First-principles data

| Formula | Symmetry | Theory | Remark | Formation energy [eV per atom] |
|---|---|---|---|---|
| BaAuGa2 | R-3m | TM | doubtful: it includes the strain energy of another functional's geometry | -0.46 |
| Ga2Al3 | R-3m | HSE | doubtful: it includes the strain energy of another functional's geometry | 0.04 |
| tetragonal Al1 Mn5 Nb4 | No. 123 | MACE-MPA-0 (machine-learned potential) | - | -0.18 |
| monoclinic Br1 Cl1 Cs1 Hg1 I1 | No. 11 | GAM | - | -1.06 |